Simulation summary

MgRu2Sb in P63/mmc by r2SCAN -> ρ_calc 8.47 g/cm3, decomposition energy ΔE_d (compound minus competing phases) 232 meV atom⁻¹, cohesive energy 4.25 eV per atom, density of states at the Fermi level 0.63 per eV per atom
Mn2SnS4 in No. 65 by r2SCAN+rVV10 -> ρ_calc 4.28 g/cm3, decomposition energy ΔE_d (compound minus competing phases) 2 meV atom⁻¹, cohesive energy 4.09 eV per atom; vs observed: Mn2SnS4 (tetragonal): density = 4.15 g/cm³ (calculated from X-ray cell)
merenskyite (PdTe2) by r2SCAN -> ρ_calc 7.99 g/cm3, decomposition energy ΔE_d (compound minus competing phases) -61 meV atom⁻¹, cohesive energy 3.21 eV per atom, density of states at the Fermi level 0.47 per eV per atom; vs observed: density = 8.33 g/cm³ (Cd(OH)2 (C6) type, single crystal, pycnometry)
Mn2CoAs2 in No. 11 by r2SCAN -> ρ_calc 6.81 g/cm3, decomposition energy ΔE_d (compound minus competing phases) 84 meV atom⁻¹, cohesive energy 3.68 eV per atom, density of states at the Fermi level 0.46 per eV per atom
ScSeI in No. 156 by r2SCAN+rVV10 -> ρ_calc 4.69 g/cm3, decomposition energy ΔE_d (compound minus competing phases) 39 meV atom⁻¹, cohesive energy 4.49 eV per atom
Li5Mn4O10 in No. 5 by r2SCAN+U -> ρ_calc 4.10 g/cm3, decomposition energy ΔE_d (compound minus competing phases) 73 meV atom⁻¹
NaAsSeS in No. 9 by r2SCAN -> ρ_calc 3.45 g/cm3, decomposition energy ΔE_d (compound minus competing phases) -13 meV atom⁻¹, cohesive energy 3.05 eV per atom
LaThPN4 in Pm by r2SCAN+rVV10 -> ρ_calc 7.62 g/cm3, cohesive energy 6.31 eV per atom
Cs2Cr3Se4 in No. 42 by PBE -> ρ_calc 4.42 g/cm3, decomposition energy ΔE_d (compound minus competing phases) 66 meV atom⁻¹, cohesive energy 3.38 eV per atom
Sc2BrCl2 in No. 12 by r2SCAN+rVV10 -> ρ_calc 3.43 g/cm3, decomposition energy ΔE_d (compound minus competing phases) 21 meV atom⁻¹, cohesive energy 4.42 eV per atom
RbLiSe in No. 129 by PBE -> ρ_calc 3.49 g/cm3, decomposition energy ΔE_d (compound minus competing phases) -24 meV atom⁻¹, cohesive energy 2.86 eV per atom
Ta4MnFe3 in No. 123 by r2SCAN -> ρ_calc 13.76 g/cm3, decomposition energy ΔE_d (compound minus competing phases) 47 meV atom⁻¹, cohesive energy 6.19 eV per atom, density of states at the Fermi level 0.63 per eV per atom
Ce3Ga in Pm-3m by PBE -> ρ_calc 8.00 g/cm3, decomposition energy ΔE_d (compound minus competing phases) 8 meV atom⁻¹, cohesive energy 4.18 eV per atom, density of states at the Fermi level 3.14 per eV per atom
Rh5Sn3 in No. 193 by r2SCAN -> ρ_calc 10.33 g/cm3, decomposition energy ΔE_d (compound minus competing phases) 115 meV atom⁻¹, cohesive energy 4.91 eV per atom, density of states at the Fermi level 0.75 per eV per atom
Lu2Pt2In in No. 127 by r2SCAN -> ρ_calc 13.63 g/cm3, decomposition energy ΔE_d (compound minus competing phases) 26 meV atom⁻¹, cohesive energy 5.66 eV per atom, density of states at the Fermi level 0.52 per eV per atom
TlHfF5 in No. 63 by r2SCAN -> ρ_calc 8.28 g/cm3, decomposition energy ΔE_d (compound minus competing phases) 114 meV atom⁻¹, cohesive energy 5.24 eV per atom
K4NiO4 in No. 82 by r2SCAN -> ρ_calc 2.63 g/cm3, decomposition energy ΔE_d (compound minus competing phases) 120 meV atom⁻¹, cohesive energy 3.35 eV per atom
ThSiN3 in No. 14 by r2SCAN -> ρ_calc 8.21 g/cm3, decomposition energy ΔE_d (compound minus competing phases) 162 meV atom⁻¹, cohesive energy 6.29 eV per atom
NaNiFeF6 in R3 by r2SCAN+U -> ρ_calc 3.69 g/cm3, decomposition energy ΔE_d (compound minus competing phases) 25 meV atom⁻¹
double perovskite Mn2CrSbO6 by r2SCAN+U -> ρ_calc 5.92 g/cm3, decomposition energy ΔE_d (compound minus competing phases) 20 meV atom⁻¹
KCr2P2 in I4/mmm by r2SCAN+rVV10 -> ρ_calc 3.29 g/cm3, cohesive energy 3.63 eV per atom, density of states at the Fermi level 0.31 per eV per atom
Nd2CuZn in No. 221 by r2SCAN -> ρ_calc 7.29 g/cm3, decomposition energy ΔE_d (compound minus competing phases) 32 meV atom⁻¹, density of states at the Fermi level 0.87 per eV per atom
anti-Ruddlesden–Popper Ca4As2O by r2SCAN+rVV10 -> ρ_calc 3.46 g/cm3, decomposition energy ΔE_d (compound minus competing phases) -54 meV atom⁻¹, cohesive energy 4.53 eV per atom
LiBeN in Pnma by r2SCAN+rVV10 -> ρ_calc 2.52 g/cm3, cohesive energy 4.39 eV per atom
Li3Fe5S8 in No. 1 by r2SCAN -> ρ_calc 2.95 g/cm3, cohesive energy 4.06 eV per atom
CaU2O6 in No. 164 by r2SCAN -> ρ_calc 8.60 g/cm3, cohesive energy 6.90 eV per atom
CaTi(BO3)2 in No. 148 by r2SCAN+rVV10 -> ρ_calc 3.30 g/cm3, cohesive energy 6.77 eV per atom
CoFe2O4 in No. 160 by r2SCAN -> ρ_calc 5.36 g/cm3, cohesive energy 5.16 eV per atom; vs observed: CoFe2O4 (Fd-3m): density = 5.3 g/cm³ (given as specific gravity)
CsMnFeF6 in Imma by r2SCAN+U -> ρ_calc 3.98 g/cm3, decomposition energy ΔE_d (compound minus competing phases) -18 meV atom⁻¹
PtBe5 in No. 216 by r2SCAN -> ρ_calc 7.53 g/cm3, cohesive energy 4.60 eV per atom
CsRb(SCN)2 in No. 25 by PBEsol -> ρ_calc 2.68 g/cm3
Mg2Cr5S7 in No. 8 by r2SCAN -> ρ_calc 3.73 g/cm3, decomposition energy ΔE_d (compound minus competing phases) 69 meV atom⁻¹, cohesive energy 4.02 eV per atom, density of states at the Fermi level 0.18 per eV per atom